Co5NiAl2 (I4/mmm) was studied in MEAM (force field) (remark: doubtful: the cell and its end members may not have kept one structure), where its mixing enthalpy with respect to Pm-3m Ni3Al and Pm-3m Co3Al equals -4.178 meV atom⁻¹.